- clean (0001) surface of cobalt, surface Co atom (bonded to 9 Co, and to Zn of the adsorbate; level with the adsorbate-free surface's top heavy atom; one of 3 alike) beside the adsorbed product of the step ZnEt2 → ZnEt* + Et*, coverage 1.19 per nm²: r2SCAN ΔSCF on r2SCAN+rVV10 geometries (remark: its lab check passed, but had no case like this; the product may have lower forms; about the mean of a spin-split line) core-level Co 2p3/2 binding-energy shift (relative to the substrate's own line) -0.03 eV, initial-state part of the Co 2p3/2 shift (relative to the substrate's own line) -0.09 eV, final-state (screening) part of the Co 2p3/2 shift (relative to the substrate's own line) 0.06 eV